{"formula": "Si on C's site near the interface of nitrided SiO2 on the polar faces of 4H-SiC", "case": "3.1 Å into the 4H-SiC from interface 2, the C face, (000-1), of 4H-SiC against nitrided SiO2, at a site bonded to 4 Si", "xc": "HSE06", "remark": "one site in one model; a metastable level; this method missed its lab check", "thermodynamic charge-state transition energy (0/-1) measured from the valence band top of 4H-SiC [eV]": 3.02, "0/-1 transition level below the CBM of 4H-SiC [eV]": 0.11, "thermodynamic charge-state transition energy (0/-1) measured from the valence band top of amorphous SiO₂ [eV]": 5.33, "E_CBM(a-SiO₂) − ε(0/-1) [eV]": 2.15, "thermodynamic charge-state transition energy (-1/-2) measured from the valence band top of 4H-SiC [eV]": 2.44, "-1/-2 transition level below the CBM of 4H-SiC [eV]": 0.70}